First-principles data

monoclinic Cd3HgTe2Se2 (space group Pm)
functional: Stillinger-Weber (force field)
volume: 30.7 Å³ per atom

trigonal MoSeTe (space group P3m1)
functional: PET-OMat-S+D3(BJ) (machine-learned potential)
volume: 21.9 Å³ per atom

monoclinic ScGa3O6 (space group Cm), +1% (001) biaxial strain
functional: PET-OMAD-S (machine-learned potential)
volume: 10.7 Å³ per atom

rhombohedral Co3Mn2S2 (space group R-3m), -4.5% (0001) biaxial strain
functional: DFT-PBEsol
volume: 11.8 Å³ per atom